DFT results

a-Al2O3 on a-InGaZn4O7, model's only In atom bonded to four O in the amorphous InGaZn4O7 in a stack; PBEsol on HSE06 geometries (remark: atoms' shifts narrowly missed their lab check; one small model of the interface); initial-state In 3d core-level shift relative to the mean line inside amorphous InGaZn4O7: 0.17 eV